At the HSE06 level, a Ca-for-Hf substitution in monoclinic hafnium(IV) oxide (P2_1/c) (remark: the host's gap may be too narrow) shows a trap level Et − Ev (+1/0) of 0.77 eV, a trap depth Ec − Et (+1/0) of 4.91 eV, a trap level Et − Ev (0/−2) of 1.20 eV and a trap depth Ec − Et (0/−2) of 4.48 eV.
According to r2SCAN+rVV10 with HSE06 band edges, interstitial Ru in GeAsSe (Pnna) (remark: a lower state may be missing; less sure for a partly filled d or f shell; a charge may not be stable; the guest may have taken a host atom's site) has a trap level Et − Ev (−1/−2) of 2.04 eV, a trap depth Ec − Et (−1/−2) of 0.23 eV, a trap level Et − Ev (−2/−3) of 2.23 eV and a trap depth Ec − Et (−2/−3) of 0.04 eV.
At the DD-RSH-CAM level, the Ru interstitial in molybdenite (moly disulfide) (P6_3/mmc) (remark: a lower state may be missing; less sure for a partly filled d or f shell; a charge may not be stable; this method missed its lab check) shows a trap level Et − Ev (+2/+1) of 0.43 eV, a trap depth Ec − Et (+2/+1) of 1.04 eV, a trap level Et − Ev (+1/0) of 0.58 eV, a trap depth Ec − Et (+1/0) of 0.89 eV, a trap level Et − Ev (−1/−2) of 1.28 eV and a trap depth Ec − Et (−1/−2) of 0.19 eV.
According to HISS, the As interstitial in c-elemental silicon (spin magnetic moments of 1 and 0 μB in charge states 0 and -1, respectively) (remark: this method missed its lab check) has a trap level Et − Ev (0/−1) of 1.03 eV and a trap depth Ec − Et (0/−1) of 0.39 eV.
At the r2SCAN+rVV10 level, Mo-site Au in free-standing 2H-MoTe2 single layer (remark: such values missed their lab check) shows a trap level Et − Ev (+2/+1) of -0.46 eV, a trap depth Ec − Et (+2/+1) of 1.63 eV, a vacuum-aligned ε(+2/+1) of -5.53 eV, a trap level Et − Ev (+1/0) of 0.12 eV, a trap depth Ec − Et (+1/0) of 1.05 eV and a vacuum-aligned ε(+1/0) of -4.96 eV.
At the HSE06 level, a Cu-for-Si substitution in alpha-quartz silicon(IV) oxide (P3_221) (spin magnetic moments of 2 and 1 μB in charge states -1 and -2, respectively) shows a trap level Et − Ev (−1/−2) of 4.37 eV and a trap depth Ec − Et (−1/−2) of 3.45 eV.
According to r2SCAN+rVV10+SOC, OH at an selenium site in freestanding monolayer 2H-MoSe2 (remark: such values missed their lab check) has a trap level Et − Ev (+1/0) of 1.00 eV, a trap depth Ec − Et (+1/0) of 0.46 eV and a vacuum-aligned ε(+1/0) of -4.48 eV.
According to DD-RSH-CAM, a Sb-for-W substitution in WO3 (tungstia) (P2_1/c) (remark: this method missed its lab check) has a trap level Et − Ev (0/−1) of 1.81 eV, a trap depth Ec − Et (0/−1) of 2.08 eV, a trap level Et − Ev (−1/−2) of 3.22 eV and a trap depth Ec − Et (−1/−2) of 0.67 eV.
According to DD-RSH-CAM, a Ru-for-Al substitution in zinc blende aluminium arsenide (remark: less sure for a partly filled d or f shell) has a trap level Et − Ev (+1/0) of 0.88 eV, a trap depth Ec − Et (+1/0) of 1.36 eV, a trap level Et − Ev (0/−1) of 1.48 eV and a trap depth Ec − Et (0/−1) of 0.76 eV.
At the r2SCAN with HSE06 band edges level, the N interstitial in cubic strontium titanium trioxide (remark: a lower state may be missing; the host's gap is unsure) shows a trap level Et − Ev (+3/+2) of 1.21 eV, a trap depth Ec − Et (+3/+2) of 2.12 eV, a trap level Et − Ev (0/−1) of 2.15 eV and a trap depth Ec − Et (0/−1) of 1.18 eV.
At the r2SCAN+rVV10 level, Se vacancy in freestanding monolayer InSe (remark: such values missed their lab check) shows a trap level Et − Ev (+2/+1) of -0.30 eV, a trap depth Ec − Et (+2/+1) of 2.37 eV, a vacuum-aligned ε(+2/+1) of -6.57 eV, a trap level Et − Ev (+1/0) of 0.10 eV, a trap depth Ec − Et (+1/0) of 1.97 eV and a vacuum-aligned ε(+1/0) of -6.17 eV.
According to HSE06, an As-for-Pb substitution in Pb2ZrTiO6 (lead zirconate titanate 50/50) (R3m) (at the 3a Wyckoff position with 9 O nearest neighbours, average distance 2.77 Å) (remark: the host's gap is unsure; this method missed its lab check) has a trap level Et − Ev (+3/+1) of 0.46 eV, a trap depth Ec − Et (+3/+1) of 3.46 eV, a trap level Et − Ev (+1/0) of 3.25 eV and a trap depth Ec − Et (+1/0) of 0.68 eV.
According to G0W0 from r2SCAN + r2SCAN relaxation energies, a Cu-for-Si substitution in 4H-carborundum (P6_3mc) (lattice site of multiplicity 2 and Wyckoff letter b, bonded to 4 C, bond lengths averaging 1.89 Å) (remark: less sure for a partly filled d or f shell; an unsure finite-size correction; the host's gap may be too narrow; not converged with the cell's size; not checked against measurements) has a trap level Et − Ev (−2/−3) of 2.95 eV.
According to DD-r2SCAN, a Pb-for-Mg substitution in B1 magnesium monoxide (most stable geometry for each charge state) (remark: not checked against measurements) has a trap level Et − Ev (+2/+1) of 4.24 eV, a ∂(ε(+2/+1) − E_VBM)/∂P of 18 meV/GPa and a pressure dependence of the (+2/+1) level depth below EC, d(EC − ET)/dP of 46 meV/GPa.
At the dielectric-dependent range-separated hybrid r2SCAN level, O2 on Se's site in free-standing monolayer GaSe (remark: depends on the cell's size; the defect holds the carrier little better than the perfect sheet does; a charge is only barely stable; such values missed their lab check) shows a trap level Et − Ev (−1/−2) of 3.66 eV, a trap depth Ec − Et (−1/−2) of 0.08 eV and a vacuum-aligned ε(-1/-2) of -3.14 eV.
According to HSE06, Au on Ga's site in beta-Ga2O3 (C2/m) (on the 4i site with 6 O neighbours at a mean 2.00 Å) (remark: spin-orbit coupling matters here, and is left out; less sure for a partly filled d or f shell; the host's gap may be too narrow) has a trap level Et − Ev (−1/−2) of 3.62 eV and a trap depth Ec − Et (−1/−2) of 0.61 eV.
At the DD-RSH-CAM level, the Cu interstitial in bixbyite diindium trioxide (Ia-3) (remark: a lower state may be missing; less sure for a partly filled d or f shell; the carriers may be the host's own; a charge may not be stable; the host's gap may be too wide; this method missed its lab check) shows a trap level Et − Ev (+3/+2) of 0.50 eV and a trap depth Ec − Et (+3/+2) of 3.18 eV.
At the r2SCAN+rVV10+SOC level, W-site Ga in free-standing 2H-WSe2 single layer (remark: such values missed their lab check) shows a trap level Et − Ev (−1/−2) of 1.56 eV, a trap depth Ec − Et (−1/−2) of -0.14 eV and a vacuum-aligned ε(-1/-2) of -3.53 eV.
According to rev-vdW-DF2, interstitial titanium within the layer of free-standing single-layer 1T-PtSe2 (remark: such values missed their lab check) has a trap level Et − Ev (+2/+1) of -0.62 eV, a trap depth Ec − Et (+2/+1) of 1.92 eV, a vacuum-aligned ε(+2/+1) of -6.48 eV, a trap level Et − Ev (+1/0) of 0.15 eV, a trap depth Ec − Et (+1/0) of 1.16 eV and a vacuum-aligned ε(+1/0) of -5.71 eV.
According to HSE06, H adatom on freestanding monolayer 1T-ZrSe2 (remark: a shallow level, mostly set by the cell's size; depends on the cell's size; such values missed their lab check) has a trap level Et − Ev (+1/0) of 0.99 eV, a trap depth Ec − Et (+1/0) of 0.22 eV and a vacuum-aligned ε(+1/0) of -5.19 eV.
At the DD-r2SCAN level, a Ga self-interstitial in InGaZnO4 (indium gallium zinc oxide) (P2/m) (cation-ordered cell, M = 1 μB at charge +2, M = 0 μB at charge +1, metastable structure in charge state +1) (remark: one charge is never the lowest (negative U); the same atoms are lower as another defect) shows a trap level Et − Ev (+2/+1) of 3.37 eV and a trap depth Ec − Et (+2/+1) of 0.72 eV.
According to G0W0 from r2SCAN + r2SCAN relaxation energies, an Y-for-Ce substitution in fluorite ceric oxide (remark: r2SCAN misplaces the host's 4f levels; less sure for a partly filled d or f shell; the host's gap may be too narrow; the carriers probably lie mostly on the host's atoms; not converged with the cell's size; not checked against measurements) has a trap level Et − Ev (+2/+1) of 0.50 eV.
According to r2SCAN with HSE06 band edges, a B-for-O substitution in cubic yttrium sesquioxide (Ia-3) (remark: the host's gap may be too narrow; the carriers probably lie mostly on the host's atoms) has a trap level Et − Ev (+3/+2) of 3.49 eV, a trap depth Ec − Et (+3/+2) of 2.17 eV, a trap level Et − Ev (+2/0) of 4.13 eV and a trap depth Ec − Et (+2/0) of 1.52 eV.
At the HSE06 level, a Sb-for-Zr substitution in HfZrO4 (hafnium zirconate) (Cmmm) (remark: the host's gap may be too narrow; this method missed its lab check) shows a trap level Et − Ev (+1/−1) of 3.52 eV and a trap depth Ec − Et (+1/−1) of 1.80 eV.
At the DD-RSH-CAM level, a Ca-for-W substitution in 2H-tungsten(IV) sulfide (P6_3/mmc) shows a trap level Et − Ev (0/−1) of 0.21 eV, a trap depth Ec − Et (0/−1) of 1.41 eV, a trap level Et − Ev (−1/−2) of 0.84 eV and a trap depth Ec − Et (−1/−2) of 0.78 eV.
At the HSE06 level, Ti on an inner site of S in free-standing monolayer TiS3 (remark: a shallow level, mostly set by the cell's size; depends on the cell's size; the same atoms are lower as another defect; such values missed their lab check) shows a trap level Et − Ev (+1/0) of 0.80 eV, a trap depth Ec − Et (+1/0) of 0.29 eV and a vacuum-aligned ε(+1/0) of -4.97 eV.
Measurements on GaAs (F-43m) find a defect level above the valence band of 0.21 eV (for Ni, acceptor, deep) and a defect level above the valence band of 0.2 eV (for Ni, acceptor, neutral to singly ionized, substitutional metal site). At the r2SCAN level, a Ni-for-Ga substitution in zinc blende gallium monoarsenide (F-43m) (spin magnetic moments of 3 and 2 μB in charge states 0 and -1, respectively) (remark: this method missed its lab check) shows a trap level Et − Ev (0/−1) of 0.25 eV and a trap depth Ec − Et (0/−1) of 0.70 eV.
According to DD-RSH-CAM, interstitial H in tetragonal BaTiO3 (P4mm) (remark: the perfect host is probably unstable at 0 K; a lower state may be missing; this method missed its lab check) has a trap level Et − Ev (+1/0) of 3.65 eV and a trap depth Ec − Et (+1/0) of 0.70 eV.
At the HSE06 level, an O vacancy defect neighboring a Ge-for-La substitution in A-lanthanum sesquioxide (most stable geometry for each charge state) (remark: its two charges lie on unlike sites or axes; not checked against measurements) shows a trap level Et − Ev (+3/+1) of 2.85 eV.
At the HSE06 level, a Sb-for-Be substitution in α-beryllium monoxide (remark: not converged with the cell's size; a charge may not be stable; the host's gap may be too narrow) shows a trap level Et − Ev (−3/−4) of 8.86 eV and a trap depth Ec − Et (−3/−4) of 0.71 eV.
Measurements on CdS (P63mc) find a defect level below the conduction band of 33.1 meV, or 0.0331 eV (for Ga, donor). According to r2SCAN+rVV10 with HSE06 band edges + a hydrogenic model with r2SCAN's band mass, a Ga-for-Cd substitution in hexagonal cadmium monosulfide (remark: this method missed its lab check) has a trap level Et − Ev (+1/0) of 2.20 eV and a trap depth Ec − Et (+1/0) of 0.03 eV.
At the DD-r2SCAN level, a vacancy of C in C (Fd-3m) (in its lowest form at each charge) (remark: the spin is unsure) shows a trap level Et − Ev (0/−1) of 2.38 eV, a ∂(ε(0/-1) − E_VBM)/∂P of -2 meV/GPa and a pressure dependence of the (0/-1) level depth below EC, d(EC − ET)/dP of 7 meV/GPa.